According to RPBE//r2SCAN+rVV10, the etch step (*Ge)2(*GeH)Ge• + NF3(g) → (*Ge)2(*GeH)GeF + NF2(g) (the dangling bond taking F from NF3) on Ge(100)(2×1) with two H atoms per dimer (one on each Ge) (1.28 nm² cell) (remark: not checked against measurements) has an initial-state adsorption energy E_ad (negative for binding) of 0.11 eV, a ΔE_rxn with reactants and products at infinite separation of -2.07 eV, an adsorbed product complex energy with respect to the isolated reactants of -1.95 eV and a desorption energy E_des of the volatile product of -0.12 eV.
According to DD-PBE0 on HSE06 geometries, Tc on Zr's site in monoclinic ZrO2 (P21/c) (charge +1, spin 1, about C1 symmetry, nucleus: Tc with 7 O at 1.92 to 2.17 Å, part of the defect and with the most spin) (remark: not checked against measurements) has an eQV_zz/h for the technetium-99 nucleus of -27.7 MHz.
According to B3LYP-D4/C-PCM, the third transition state in the aqueous cleavage of the In-As bond of In(OH)2(H2O)-AsH2 (a cluster model of InAs) by HF (no further explicit waters, etchant at 1 mol/L, a path on which the metal first binds the new group; at this point: In-As breaks) has an In–As distance to the leaving group of 3.637 Å and a magnitude of the unstable-mode frequency of 69 1/cm.
At the BEEF-vdW on rev-vdW-DF2 geometries level, an ordered monolayer of the amine C8H19N (R-NH2 → RNH2*, R = octyl) on unmodified iridium (111) (4.49 molecules per nm², 2 per cell) (remark: not checked against measurements; a thicker slab probably binds a little more strongly) shows an energy of reaction per attached molecule starting from the unfunctionalised substrate and the gas (negative if downhill) of -1.12 eV.